Formula; Space group; System; Method; Result
VOCl; Pmmn; sheet, 1 layer; PBE+D3(BJ); "average nearest-neighbor distance 2.083 angstrom; vertical height h between the lowest and highest atoms 5.189 angstrom; unit-cell edge length a 3.322 angstrom; b 3.740 angstrom"
orthorhombic chromium monoboride(001) slab; -; slab thickness = 21.7 Å; PBEsol; "average nearest-neighbor distance 1.945 angstrom; extent of the slab's atomic coordinates along the surface normal 20.26 angstrom; minimum nearest-neighbour distance 1.740 angstrom"
BaNiS2(100) slab; P4/nmm; slab thickness = 10.8 Å; PBEsol; "average nearest-neighbor distance 2.442 angstrom; extent of the slab's atomic coordinates along the surface normal 8.874 angstrom; minimum nearest-neighbour distance 2.176 angstrom"
β-cristobalite silicon dioxide(110) slab; I-42d; slab thickness = 7.1 Å; PBE; "average nearest-neighbor distance 1.589 angstrom; extent of the slab's atomic coordinates along the surface normal 6.460 angstrom; minimum nearest-neighbour distance 1.527 angstrom"
molybdenum monocarbide(110) slab; F-43m; slab thickness = 8.2 Å; PBEsol; "average nearest-neighbor distance 1.960 angstrom; extent of the slab's atomic coordinates along the surface normal 6.942 angstrom; minimum nearest-neighbour distance 1.918 angstrom"
Ni2AuBi(110) slab; Fm-3m; slab thickness = 4.4 Å; PBEsol; "average nearest-neighbor distance 2.578 angstrom; extent of the slab's atomic coordinates along the surface normal 3.033 angstrom; minimum nearest-neighbour distance 2.569 angstrom"
Sr2HfTiO6(100) slab; I4/m; slab thickness = 8.5 Å; PBE; "average nearest-neighbor distance 2.057 angstrom; extent of the slab's atomic coordinates along the surface normal 7.721 angstrom; minimum nearest-neighbour distance 1.770 angstrom"
Nb2SC MAX phase(11-20) slab; P63/mmc; slab thickness = 6.5 Å; PBEsol; "average nearest-neighbor distance 2.224 angstrom; extent of the slab's atomic coordinates along the surface normal 5.444 angstrom; minimum nearest-neighbour distance 2.105 angstrom"
PtPd; -; (101) film, about 14 Å thick ({111} on the underlying cubic axes), with Au for the outermost Pt; PBEsol; "average nearest-neighbor distance 2.735 angstrom; vertical height h between the lowest and highest atoms 11.48 angstrom; shortest interatomic distance between a substituted site and the remainder of the film 2.750 angstrom"
CoWP(001) slab; Pnma; slab thickness = 10.0 Å; r2SCAN; "average nearest-neighbor distance 2.241 angstrom; extent of the slab's atomic coordinates along the surface normal 8.791 angstrom; minimum nearest-neighbour distance 2.148 angstrom"
TiGeSi(110) slab; Fdd2; slab thickness = 8.5 Å; PBEsol; "average nearest-neighbor distance 2.552 angstrom; extent of the slab's atomic coordinates along the surface normal 6.696 angstrom; minimum nearest-neighbour distance 2.518 angstrom"
ReCoSi2; P21; (001) surface, 9.3 Å film; PBEsol; "average nearest-neighbor distance 2.341 angstrom; extent of the slab's atomic coordinates along the surface normal 7.785 angstrom; minimum nearest-neighbour distance 2.245 angstrom"
WTiO4(100) slab; I-4m2; slab thickness = 7.9 Å; PBE; "average nearest-neighbor distance 1.901 angstrom; extent of the slab's atomic coordinates along the surface normal 6.855 angstrom; minimum nearest-neighbour distance 1.797 angstrom"
Bi2Sb4Te5Se4; -; two-dimensional crystal; r2SCAN; "average nearest-neighbor distance 2.895 angstrom; vertical height h between the lowest and highest atoms 7.576 angstrom; unit-cell edge length a 4.221 angstrom; b 21.96 angstrom; average distance d_avg from Te to the 3 nearest atoms 3.052 angstrom; average distance d_avg from Se to the 3 nearest atoms 2.898 angstrom"
Hf2ZrSe6; P-31m; two-dimensional crystal, 1 ML; PBE+D3(BJ); "average nearest-neighbor distance 2.677 angstrom; vertical height h between the lowest and highest atoms 3.176 angstrom; unit-cell edge length a 6.478 angstrom"
SnPbSTe(010) slab; Cm; slab thickness = 6.6 Å; PBE; "average nearest-neighbor distance 2.736 angstrom; extent of the slab's atomic coordinates along the surface normal 4.602 angstrom; minimum nearest-neighbour distance 2.546 angstrom"